Simulation summary

With RPBE, we obtain for interstitial O at the (114)[1-10] symmetric tilt grain boundary in C11b WSi2 (solute coverage of one atom per 0.82 nm²) (remark: not checked against measurements) a Rice-Wang change in the work of separation per solute atom (negative if embrittling) (solute at its most stable site on either fracture surface) of -2.28 eV.
With RPBE, we obtain for B at the coincidence heterointerface of Ir(111) on Si-terminated 3C-SiC(111) (0.77 nm² of interface per solute atom, surface cell ratio 4:3, relative rotation 30°, residual SiC strain 1.9% / 1.9%) (remark: the same calculation in r2SCAN missed its lab check; an idealized interface, with no sites tried inside the SiC; the conductor would break within itself first; includes a transfer of charge that parted faces wouldn't have) a Rice-Wang change in the work of separation per solute atom (negative if embrittling) (solute on the SiC fracture surface) of -0.30 eV.
With RPBE, we obtain for O at the Σ5 (001) twist boundary in face-centred cubic Rh (solute coverage of one atom per 0.72 nm²) (remark: only its sign in r2SCAN was checked against measurements) a Rice-Wang change in the work of separation per solute atom (negative if embrittling) (solute left where the cleavage finds it) of -1.86 eV.
Calculations on S substituting for Ni at the metastable form of the coincidence interface of Si-terminated NiSi2(111) with O-terminated α-quartz SiO2(0001) (0.88 nm² of interface per solute atom, surface cell ratio 7:4, relative rotation 19.1°, residual SiO2 strain 2.4% / 2.4%) with PBEsol (remark: the same calculation in r2SCAN missed its lab check; an idealized interface, with no sites tried inside the SiO2; the partner has distorted; the clean interface may be only metastable; the fracture surfaces are metastable; the conductor would break within itself first; the bare oxygen-rich face may have a lower form) yield a Rice-Wang change in the work of separation per solute atom (negative if embrittling) (solute on the NiSi2 fracture surface) of -1.44 eV.
With PBEsol, we obtain for Cd at the fcc Al Σ5 (210)[001] symmetric tilt GB (solute coverage of one atom per 0.89 nm²) (remark: only its sign in r2SCAN was checked against measurements) a Rice-Wang change in the work of separation per solute atom (negative if embrittling) (solute left where the cleavage finds it) of -0.29 eV.
With r2SCAN, we obtain for Mo-site S at the commensurate tetragonal MoSi2(110)/TiN(111) heterointerface, Ti-terminated on the TiN side (0.71 nm² of interface per solute atom, surface cell ratio 4:9, relative rotation 0.1°, residual TiN strain 0.9% / 0.6%) (remark: this method missed its lab check; an idealized interface, with no sites tried inside the TiN; the conductor would break within itself first) a Rice-Wang change in the work of separation per solute atom (negative if embrittling) (solute on the MoSi2 fracture surface) of -2.35 eV and a change in the work of separation per area (solute on the MoSi2 fracture surface) of -0.53 J/m².
Calculations on interstitial B at the coincidence interface of Al3Sc(111) with Ta-terminated WC-type TaN(0001) (one solute atom per 0.87 nm², matched at 1:4 surface cells, rotated by 0°, TaN strained by -1.6% and -1.6%) with r2SCAN (remark: this method missed its lab check; an idealized interface, with no sites tried inside the TaN; the host has moments that may be an artifact; the conductor would break within itself first) yield a Rice-Wang change in the work of separation per solute atom (negative if embrittling) (solute on the Al3Sc fracture surface) of -0.11 eV and a change in the work of separation per area (solute on the Al3Sc fracture surface) of -0.02 J/m².
With PBEsol, we obtain for B at the Mo/β-Si3N4 coincidence phase boundary, (110) plane of Mo against (0001) plane of β-Si3N4 (1.05 nm² of interface per solute atom, surface cell ratio 15:2, relative rotation 19.5°, residual Si3N4 strain 3.6% / 1.5%) (remark: the same calculation in r2SCAN missed its lab check; an idealized interface, with no sites tried inside the Si3N4; the fracture surfaces are metastable; includes a transfer of charge that parted faces wouldn't have) a Rice-Wang change in the work of separation per solute atom (negative if embrittling) (solute on the Si3N4 fracture surface) of -2.04 eV.
With PBEsol, we obtain for interstitial B at the Σ5 (310)[001] symmetric tilt grain boundary in CsCl-type NiAl (one solute atom per 0.78 nm²) (remark: not checked against measurements) a Rice-Wang change in the work of separation per solute atom (negative if embrittling) (solute at its most stable site on either fracture surface) of 0.31 eV.
With r2SCAN, we obtain for zinc at the Σ3 (111)[1-10] symmetric tilt grain boundary in fcc copper (solute coverage of one atom per 0.66 nm²) (remark: only its sign was checked against measurements) a Rice-Wang change in the work of separation per solute atom (negative if embrittling) (solute at its most stable site on either fracture surface) of -0.25 eV and a change in the work of separation per area (solute at its most stable site on either fracture surface) of -0.06 J/m².
With RPBE, we obtain for B at the Σ11 (113)[1-10] symmetric tilt grain boundary in bcc Mo (solute coverage of one atom per 0.99 nm²) (remark: only its sign in r2SCAN was checked against measurements) a Rice-Wang change in the work of separation per solute atom (negative if embrittling) (solute at its most stable site on either fracture surface) of 0.84 eV.
With PBEsol, we obtain for P-for-Cu substitution at the Σ5 (310)[001] STGB of θ-CuAl2 (solute coverage of one atom per 0.91 nm²) (remark: not checked against measurements) a Rice-Wang change in the work of separation per solute atom (negative if embrittling) (solute at its most stable site on either fracture surface) of -0.90 eV.
With PBEsol, we obtain for substitutional Si on Al sites at the RuAl(110)/TiN(111) interface (Ti-terminated TiN) (1.64 nm² of interface per solute atom, surface cell ratio 13:21, relative rotation 11.3°, residual TiN strain 1.7% / -1.2%) (remark: the same calculation in r2SCAN missed its lab check; an idealized interface, with no sites tried inside the TiN; the conductor would break within itself first) a Rice-Wang change in the work of separation per solute atom (negative if embrittling) (solute on the RuAl fracture surface) of 0.20 eV.
With RPBE, we obtain for substitutional P on Mo sites at the (112)[1-10] symmetric tilt grain boundary of C11b-MoSi2 (solute coverage of one atom per 0.82 nm²) (remark: not checked against measurements) a Rice-Wang change in the work of separation per solute atom (negative if embrittling) (solute at its most stable site on either fracture surface) of -1.94 eV.
Calculations on O at the Mo(110)/TiN(111) coincidence interface with Ti-terminated TiN (0.98 nm² of interface per solute atom, surface cell ratio 14:13, relative rotation 0.8°, residual TiN strain 0.2% / -2.7%) with RPBE (remark: the same calculation in r2SCAN missed its lab check; an idealized interface, with no sites tried inside the TiN) yield a Rice-Wang change in the work of separation per solute atom (negative if embrittling) (solute on the TiN fracture surface) of -2.30 eV.
Calculations on an interstitial O solute at the [001] Σ5 (310) symmetric tilt grain boundary in C1 NiSi2 (solute coverage of one atom per 0.92 nm²) with r2SCAN (remark: not checked against measurements; the fracture surfaces are metastable; the cut leaves faces that lie above the crystal's plain ones) yield a Rice-Wang change in the work of separation per solute atom (negative if embrittling) (solute at its most stable site on either fracture surface) of -1.17 eV, a change in the work of separation per area (solute at its most stable site on either fracture surface) of -0.20 J/m² and a free-surface segregation energy from an interstitial site in bulk NiSi2 (negative if bound) (solute at its most stable site on either fracture surface) of -2.90 eV.
With PBEsol, we obtain for Al at the coincidence interface of Cu(111) with bcc Ta(110) (one solute atom per 0.78 nm², matched at 14:10 surface cells, rotated by 10.2°, Ta strained by 3.1% and -2.7%) (remark: the same calculation in r2SCAN missed its lab check; an idealized interface, with no sites tried inside the Ta; the conductor would break within itself first) a Rice-Wang change in the work of separation per solute atom (negative if embrittling) (solute on the Cu fracture surface) of -0.11 eV.
With RPBE, we obtain for Sc at the coincidence interface of Al(111) with Ti-terminated TiN(111) (one solute atom per 0.90 nm², matched at 13:12 surface cells, rotated by 16.1°, TiN strained by -1.7% and -1.7%) (remark: the same calculation in r2SCAN missed its lab check; an idealized interface, with no sites tried inside the TiN; the fracture surfaces are metastable; the conductor would break within itself first) a Rice-Wang change in the work of separation per solute atom (negative if embrittling) (solute on the Al fracture surface) of -0.33 eV.
With RPBE, we obtain for the P-doped (11-22)[1-100] symmetric tilt GB in hcp Ru (solute coverage of one atom per 0.95 nm²) (remark: only its sign in r2SCAN was checked against measurements) a Rice-Wang change in the work of separation per solute atom (negative if embrittling) (solute left where the cleavage finds it) of -2.05 eV.
Calculations on S substituting for Si at the coincidence interface of tetragonal MoSi2(110) with N-terminated wurtzite AlN(000-1) (0.71 nm² of interface per solute atom, surface cell ratio 4:9, relative rotation 0.1°, residual AlN strain -2.8% / -3.1%) with r2SCAN (remark: this method missed its lab check; an idealized interface, with no sites tried inside the AlN; the conductor would break within itself first; the fracture surfaces are metastable) yield a Rice-Wang change in the work of separation per solute atom (negative if embrittling) (solute on the MoSi2 fracture surface) of -2.31 eV and a change in the work of separation per area (solute on the MoSi2 fracture surface) of -0.52 J/m².
With RPBE, we obtain for Ru segregant at the O-terminated Ir(111)/SiO2(0001) coincidence interface (SiO2 as α-quartz) (0.83 nm² of interface per solute atom, surface cell ratio 13:4, relative rotation 13.9°, residual SiO2 strain -0.4% / -0.4%) (remark: the same calculation in r2SCAN missed its lab check; an idealized interface, with no sites tried inside the SiO2; the partner has distorted; the fracture surfaces are metastable; the bare oxygen-rich face may have a lower form) a Rice-Wang change in the work of separation per solute atom (negative if embrittling) (solute on the Ir fracture surface) of 0.25 eV.
With RPBE, we obtain for Al substituting for Co at the coincidence interface of Si-terminated CoSi2(111) with Ta-terminated WC-type TaN(0001) (0.86 nm² of interface per solute atom, surface cell ratio 7:12, relative rotation 10.9°, residual TaN strain -2.2% / -2.2%) (remark: the same calculation in r2SCAN missed its lab check; an idealized interface, with no sites tried inside the TaN; the conductor would break within itself first) a Rice-Wang change in the work of separation per solute atom (negative if embrittling) (solute on the TaN fracture surface) of 0.20 eV.
With PBEsol, we obtain for interstitial F at the Σ5 (310)[001] symmetric tilt grain boundary in CsCl-type RuAl (one solute atom per 0.84 nm²) (remark: not checked against measurements) a Rice-Wang change in the work of separation per solute atom (negative if embrittling) (solute at its most stable site on either fracture surface) of -2.82 eV.
Calculations on sulfur at the coincidence interface joining Ir(111) to bcc Ta(110) (0.77 nm² of interface per solute atom, supercell with 6:5 surface cells, rotation angle 19.5°, in-plane strains in Ta of 0.8% and -1.3%) with PBEsol (remark: the same calculation in r2SCAN missed its lab check; an idealized interface, with no sites tried inside the Ta; the conductor would break within itself first) yield a Rice-Wang change in the work of separation per solute atom (negative if embrittling) (solute on the Ta fracture surface) of -4.27 eV.
With r2SCAN, we obtain for bcc Nb Σ3 (111)[1-10] symmetric tilt grain boundary containing C solute (solute coverage of one atom per 0.76 nm²) (remark: only its sign was checked against measurements; a lower structure of the clean boundary exists; the host has moments that may be an artifact) a Rice-Wang change in the work of separation per solute atom (negative if embrittling) (solute at its most stable site on either fracture surface) of 0.55 eV and a change in the work of separation per area (solute at its most stable site on either fracture surface) of 0.12 J/m².
With r2SCAN, we obtain for Ta substituting for Sc at the Σ5 (210)[001] symmetric tilt grain boundary in L1_2-Al3Sc (solute coverage of one atom per 1.12 nm²) (remark: not checked against measurements) a Rice-Wang change in the work of separation per solute atom (negative if embrittling) (solute at its most stable site on either fracture surface) of -0.22 eV, a change in the work of separation per area (solute at its most stable site on either fracture surface) of -0.03 J/m² and a free-surface segregation energy from a substitutional site in bulk Al3Sc (negative if bound) (solute at its most stable site on either fracture surface) of -0.36 eV.
Calculations on S substituting for Ti at the coincidence interface of C54 TiSi2(001) with Ru(0001) (solute areal density 1/(0.79 nm²), lattice-matched with 1:3 surface cells at a relative rotation of 29.9°, Ru lattice strained 2% and 1.4%, lattice parameters ordered a < b < c) with RPBE (remark: the same calculation in r2SCAN missed its lab check; an idealized interface, with no sites tried inside the Ru; the conductor would break within itself first) yield a Rice-Wang change in the work of separation per solute atom (negative if embrittling) (solute on the TiSi2 fracture surface) of -3.68 eV.
With RPBE, we obtain for P-for-Si substitution at the Σ11 (113)[1-10] symmetric tilt grain boundary in cubic fluorite-type CoSi2 (solute coverage of one atom per 0.94 nm²) (remark: not checked against measurements; the fracture surfaces are metastable) a Rice-Wang change in the work of separation per solute atom (negative if embrittling) (solute left where the cleavage finds it) of -0.34 eV.
Calculations on oxygen at the coincidence-lattice interface of copper (111) with the tantalum-terminated (0001) face of WC-type TaN (0.66 nm² of interface per solute atom, surface cell ratio 4:3, relative rotation 30°, residual TaN strain -0.6% / -0.6%) with r2SCAN (remark: this method missed its lab check; an idealized interface, with no sites tried inside the TaN; the host has moments that may be an artifact; the conductor would break within itself first) yield a Rice-Wang change in the work of separation per solute atom (negative if embrittling) (solute on the TaN fracture surface) of -2.92 eV and a change in the work of separation per area (solute on the TaN fracture surface) of -0.70 J/m².
Calculations on Cu at the Rh/β-Si3N4 coincidence phase boundary, (111) plane of Rh against (0001) plane of β-Si3N4 (1.56 nm² of interface per solute atom, surface cell ratio 25:3, relative rotation 30°, residual Si3N4 strain 2% / 2%) with PBEsol (remark: the same calculation in r2SCAN missed its lab check; an idealized interface, with no sites tried inside the Si3N4; includes a transfer of charge that parted faces wouldn't have) yield a Rice-Wang change in the work of separation per solute atom (negative if embrittling) (solute on the Si3N4 fracture surface) of 0.75 eV.
Calculations on Ru substitution for Si at the (110) TB in MnP-type NiSi (solute coverage of one atom per 0.68 nm²) with PBEsol (remark: not checked against measurements; a lower, rearranged form isn't counted; the fracture surfaces are metastable) yield a Rice-Wang change in the work of separation per solute atom (negative if embrittling) (solute at its most stable site on either fracture surface) of -0.89 eV.
With PBEsol, we obtain for interfacial C in the Rh(111)/N-TiN(111) coincidence interface (N-terminated TiN) (1.00 nm² of interface per solute atom, surface cell ratio 16:13, relative rotation 13.9°, residual TiN strain -0.4% / -0.4%) (remark: the same calculation in r2SCAN missed its lab check; an idealized interface, with no sites tried inside the TiN) a Rice-Wang change in the work of separation per solute atom (negative if embrittling) (solute on the TiN fracture surface) of -1.04 eV.